DFT results

C₂H₄ adsorbed on the Mo(111) surface by detailed balance with unit sticking on r2SCAN+rVV10//rev-vdW-DF2 (remark: the same calculation in rev-vdW-DF2 missed its lab check on binding energies) => log10 of the desorption rate constant in s⁻¹ (200 °C) -2.4, log10 of the desorption rate constant in s⁻¹ (300 °C) 0.9, log10 of the desorption rate constant in s⁻¹ (400 °C) 3.1